Calculated properties

| formula | space group | case | theory | result |
|---|---|---|---|---|
| tin carbide | No. 186 | B$_{C}$ defect (site 2 of 2), 25% B doping | DFT (PBEsol) | lattice parameter along the a axis 3.568 Å; cell length c 11.92 Å; ⟨d$_{NN}$⟩ (dopant site, 4-fold coordination) 2.253 Å; volumetric strain based on volume per atom 3.190 % |
| Na6 Se4 Zn1 | No. 186 | S$_{Se}$ defect (7-fold site), on 1 of 16 sublattice sites | DFT (PBEsol) | lattice parameter along the a axis 9.262 Å; cell length c 7.070 Å; d$_{avg}$ (doped site to nearest atom) 2.350 Å; volumetric strain based on volume per atom -0.647 % |